Calculated properties

Hf3Zr5In2Bi2 (Imm2) was studied in r2SCAN, where its mean distance from Zr to its 14 nearest neighbours equals 3.306 Å.